First-principles data

BaAg2BiP [No. 129] by r2SCAN+rVV10 → permittivity at 633 nm (ε1) 8.5, permittivity at 633 nm (ε2) 6.2
Y2RhPt [No. 123] by r2SCAN → permittivity at 633 nm (ε1) -5.9, permittivity at 633 nm (ε2) 10
Rb8PaO6 [No. 148] by r2SCAN+rVV10 → permittivity at 633 nm (ε1) 3.2, permittivity at 633 nm (ε2) 0.45
YPd3In2 [No. 164] by r2SCAN → permittivity at 633 nm (ε1) -6.5, permittivity at 633 nm (ε2) 8.6
Pt2AuGe4 [C2/m] by r2SCAN → permittivity at 633 nm (ε1) -8.4, permittivity at 633 nm (ε2) 22
Ti4MoCu [No. 123] by r2SCAN → permittivity at 633 nm (ε1) -3.7, permittivity at 633 nm (ε2) 25
Hg3PF6 [P-31m] by r2SCAN → permittivity at 633 nm (ε1) -6.3, permittivity at 633 nm (ε2) 0.68
Ba3Ga2Si3 [No. 63] by r2SCAN → permittivity at 633 nm (ε1) 4.3, permittivity at 633 nm (ε2) 12
Mo2GeC [P63/mmc] by r2SCAN → permittivity at 633 nm (ε1) -11, permittivity at 633 nm (ε2) 25
HfTi2 [P-62m] by r2SCAN → permittivity at 633 nm (ε1) 0.57, permittivity at 633 nm (ε2) 28
Mg3Zn2In2 [No. 12] by r2SCAN → permittivity at 633 nm (ε1) -22, permittivity at 633 nm (ε2) 28
MgNiRuSn [No. 216] by r2SCAN → permittivity at 633 nm (ε1) -2.8, permittivity at 633 nm (ε2) 14
Ti4CO [No. 109] by r2SCAN → permittivity at 633 nm (ε1) 4.6, permittivity at 633 nm (ε2) 20
HfV2H4 [I41/a] by r2SCAN → permittivity at 633 nm (ε1) 0.81, permittivity at 633 nm (ε2) 26
SnNbS2 [No. 187] by r2SCAN → permittivity at 633 nm (ε1) 2.9, permittivity at 633 nm (ε2) 14
Al12Si [No. 204] by r2SCAN → permittivity at 633 nm (ε1) -59, permittivity at 633 nm (ε2) 21
titanium (Ti) [No. 63] by r2SCAN → permittivity at 633 nm (ε1) -0.38, permittivity at 633 nm (ε2) 28
Ca6MgAg5 [No. 10] by r2SCAN → permittivity at 633 nm (ε1) -8.0, permittivity at 633 nm (ε2) 7.4
Ni7GeSb2 [No. 139] by r2SCAN → permittivity at 633 nm (ε1) -11, permittivity at 633 nm (ε2) 17
Zr2Rh3Ir3 [Pmmm] by r2SCAN → permittivity at 633 nm (ε1) -2.0, permittivity at 633 nm (ε2) 23
NiPd3Cu12 [No. 123] by r2SCAN → permittivity at 633 nm (ε1) -11, permittivity at 633 nm (ε2) 17
MgPd2Zn5 [Pbam] by r2SCAN → permittivity at 633 nm (ε1) -9.5, permittivity at 633 nm (ε2) 9.6
Sc2NiSi3 [Fmmm] by r2SCAN → permittivity at 633 nm (ε1) 3.0, permittivity at 633 nm (ε2) 20
La2PdPt3Si4 [No. 115] by r2SCAN → permittivity at 633 nm (ε1) -0.94, permittivity at 633 nm (ε2) 12